Crystal, Symmetry, Case, Functional, Remark, Result, lab value
monoclinic Al₂PdCuTa₂, C2/m, -, r²SCAN+rVV10, -, N(E) within ~0.2 eV of EF 0.628 states/eV per atom, -
tetragonal AlRhMoNb, P4mm, -, WC, -, N(E) within ~0.2 eV of EF 0.851 states/eV per atom; average vF 2.908 10⁵ m/s, -
tetragonal AlFeMn, P4/nmm, -, rMS-RPBEl, -, N(E) within ~0.2 eV of EF 0.705 states/eV per atom; DOS spin polarization near EF 4.21 %; maximum atom-resolved spin moment 2.114 μ_B, -
tetragonal Co₂LuBGe, I4mm, at the lattice parameters of LaCo₂BGe, DFT (PBEsol), -, "N(E) within ~0.2 eV of EF 0.556 states/eV per atom; direction-averaged Drude plasma frequency 3.860 eV; Drude plasma frequency for light polarized in the basal plane 3.309 eV; bare c-axis plasma frequency ωp,c 4.774 eV; (ρλ)_avg over directions 13.31 10⁻¹⁶ Ω m²; basal-plane ρλ 18.31 10⁻¹⁶ Ω m²", -
rhombohedral SnCuAsSb, R3m, -, PBEsol+D3(BJ), -, N(E) within ~0.2 eV of EF 0.470 states/eV per atom; average vF 5.319 10⁵ m/s, -
orthorhombic Os₂Mn₂YLaP₄, C222, -, r2SCAN meta-GGA, -, N(E) within ~0.2 eV of EF 0.516 states/eV per atom, -
rock-salt NbC, -, under +5.4% shear between [110] and [001], sX-LDA, -, N(E) within ~0.2 eV of EF 0.307 states/eV per atom; average vF 9.505 10⁵ m/s; strain energy 17.52 meV per atom; shearing stress 10.25 GPa, -
hexagonal TaB₂, -, -, vdW-DF-cx, -, N(E) within ~0.2 eV of EF 0.344 states/eV per atom; average vF 8.684 10⁵ m/s, -
cubic Ga₃Mg, Pm3̄m, -, PBEsol+SOC, -, N(E) within ~0.2 eV of EF 0.352 states/eV per atom, -
orthorhombic TiZr₂N, Immm, -, r2SCAN meta-GGA, -, N(E) within ~0.2 eV of EF 0.653 states/eV per atom; average vF 3.138 10⁵ m/s; direction-averaged Drude plasma frequency 3.520 eV; (ρλ)_avg over directions 15.80 10⁻¹⁶ Ω m², -
orthorhombic Pd₂Re, Cmcm, -, HSE06 hybrid DFT, -, N(E) within ~0.2 eV of EF 0.464 states/eV per atom, -
tetragonal Y₃Mg₅, I4/mmm, -, DFT (PBEsol), -, N(E) within ~0.2 eV of EF 0.813 states/eV per atom; shear modulus (VRH average) 25.17 GPa; Hill-averaged Young's modulus 63.18 GPa; C11 89.14 GPa; C12 0.94 GPa; C13 37.62 GPa, -
monoclinic PdGeTe₄, P2/m, -, HSE06 hybrid DFT, -, N(E) within ~0.2 eV of EF 0.434 states/eV per atom, -
La2FeSn, R3m, -, HSE06 hybrid DFT, not the ground state; doubtful: it relaxed to a cell whose proportions differ from the given one's by over 8%, N(E) within ~0.2 eV of EF 0.430 states/eV per atom; DOS spin polarization near EF 30.78 %; maximum atom-resolved spin moment 3.057 μ_B, -
rhombohedral FeLaO₃, -, -, r²SCAN-L, -, N(E) within ~0.2 eV of EF 0.478 states/eV per atom; DOS spin polarization near EF -48.79 %; maximum atom-resolved spin moment 3.443 μ_B, "FeLaO3 (orthorhombic perovskite, Pnma): ordered moment 4.4 μB (for Fe, neutron diffraction)"
tetragonal GaFe₇, I4/mmm, "biaxial ε∥ = +1.5%, (110) plane", AM05, -, N(E) within ~0.2 eV of EF 0.724 states/eV per atom; DOS spin polarization near EF -28.39 %; maximum atom-resolved spin moment 2.431 μ_B, -
HfSnSe3Te, P3m1, -, rVV10, -, N(E) within ~0.2 eV of EF 0.135 states/eV per atom; shear modulus (VRH average) 17.26 GPa; Hill-averaged Young's modulus 44.05 GPa; C11 88.17 GPa; C12 25.51 GPa; C13 14.69 GPa, -
Pb2BiNbO6, P4/mmm, -, r2SCAN meta-GGA, -, N(E) within ~0.2 eV of EF 0.182 states/eV per atom, -
cubic Ag₅Eu, F4̄3m, -, HISS, -, N(E) within ~0.2 eV of EF 0.399 states/eV per atom; DOS spin polarization near EF 30.90 %; maximum atom-resolved spin moment 7.052 μ_B, -
trigonal ZrHfS₃Te, P3m1, -, r²SCAN+rVV10, -, N(E) within ~0.2 eV of EF 0.235 states/eV per atom, -
LaFe2Ge2, I4/mmm, +1.6% uniaxial strain along [100], r²SCAN+SOC, -, N(E) within ~0.2 eV of EF 0.660 states/eV per atom, -
orthorhombic PtTa, Amm2, -, OFR2, -, N(E) within ~0.2 eV of EF 0.813 states/eV per atom, -
trigonal Mo₂TaSiC₄, P3m1, -, MN15-L, -, N(E) within ~0.2 eV of EF 0.239 states/eV per atom, -
monoclinic Ag₃Pt, C2/m, -, DFT-LDA, -, N(E) within ~0.2 eV of EF 0.357 states/eV per atom; average vF 8.173 10⁵ m/s, -